Calculated properties

* ZrCo4P2 (P42/mnm): r²SCAN calculated VBM–CBM gap 0.00 eV
* Li4Pr3Ge4 (Immm): r²SCAN modulus of rigidity (G) 46.6 GPa, modulus of elasticity in tension 111 GPa, lateral contraction ratio ν 0.19, theoretical density 5.41 g/cm^3, bulk modulus of elasticity 59.4 GPa, universal elastic anisotropy index 0.35
* CoMn3O8 (R-3m): r2SCAN+U+rVV10 in-plane electron effective mass m*ab 1.1 m_0, conduction-band effective mass along c 1.6 m_0
* intermetallic HfPt2Au (Pmmn): r²SCAN occupation n_5d per Hf atom 3.0, Hf 5d-band center vs. EF (occupied states) -3.43 eV, occupation n_5d per Pt atom 9.0, Pt 5d-band center vs. EF (occupied states) -3.40 eV, occupation n_5d per Au atom 9.6, Au 5d-band center vs. EF (occupied states) -5.15 eV
* CsZnCrTe3 (cesium zinc chromium telluride) (P2_1/m): r2SCAN+rVV10 magnetic transition temperature (MFA) 414 K, Curie–Weiss θ 414 K, bandwidth of the spin-wave dispersion 109 meV
* Y5SbAs4 (I4/m): r2SCAN+rVV10 Bader volume averaged over Y sites 15.8 Å³, Bader volume averaged over Sb sites 38.9 Å³, Bader volume averaged over As sites 34.2 Å³
* NH4SCN (P2_1/c): HSE06 calculated VBM–CBM gap 5.47 eV
* Y2RhAl4Ge2 (I4/mmm): r²SCAN Bader volume averaged over Y sites 16.6 Å³, Bader volume averaged over Rh sites 37.6 Å³, Bader volume averaged over Al sites 9.2 Å³, Bader volume averaged over Ge sites 32.0 Å³
* intermetallic FePt5Cu4 (P4/mmm): r²SCAN max. atomic-sphere spin moment ms 3.35 μB
* C6H14AgClN2O4 (P21/m): HSE06 calculated VBM–CBM gap 6.02 eV
* CsBaAs (cesium barium arsenide) (Pnma): r2SCAN+rVV10 occupation n_5p per Cs atom 6.0, normalized first moment of the occupied Cs 5p projected density of states about the VBM -9.61 eV, occupation n_5p per Ba atom 6.0, normalized first moment of the occupied Ba 5p projected density of states about the VBM -13.20 eV, occupation n_4s per As atom 1.8, normalized first moment of the occupied As 4s projected density of states about the VBM -8.51 eV
* K2CaVCl6 (Fm-3m): HSE06 calculated direct band gap 4.27 eV
* Rb2(O2)(OH) (Fmmm): r²SCAN mh* (∥ c) 4.5 m_0, m*h,a 5.7 m_0, b-axis hole mass mh,b 33 m_0
* Ba2MnNpS6 (barium manganese neptunium sulfide) (C2/m): r²SCAN main component Vzz of the EFG tensor at Ba -2.90 ×10²¹ V/m², (Vxx − Vyy)/Vzz at the Ba site 0.70, Ba NQCC (absolute value) 16.5 MHz, frequency of the uppermost Ba NQR line 8.92 MHz, main component Vzz of the EFG tensor at Mn -0.38 ×10²¹ V/m², (Vxx − Vyy)/Vzz at the Mn site 0.83
* C16H22N8NiO10 (P-1): r2SCAN+rVV10 CBM effective mass 8.20 m_0
* ZnNiRhO4 (Imma): r2SCAN+U orbital-resolved DOS at EF for Zn 3d (eV⁻¹ per Zn atom) 0.038, orbital-resolved DOS at EF for Ni 3d (eV⁻¹ per Ni atom) 0.14, orbital-resolved DOS at EF for Rh 4d (eV⁻¹ per Rh atom) 1.31, orbital-resolved DOS at EF for O 2p (eV⁻¹ per O atom) 0.25